DFT results

Within DFT (r2SCAN), w-ZnO:Cd with Cd at 25% of cation sites ((0001) layer biaxially strained by -3%, one Zn$_{36}$Cd$_{12}$O$_{48}$ quasirandom cell, no configurational averaging) (remark: not checked against measurements) is found to have an electromechanical coupling coefficient k_t² of 4.5 %.
phosphorus-substituted GaN in the wurtzite structure at an anion-site concentration of 2.08% (fully relaxed Ga$_{48}$PN$_{47}$ supercell) was studied in DFT (PBEsol) (remark: not checked against measurements), where its electromechanical coupling coefficient k_t² equals 1.3 %.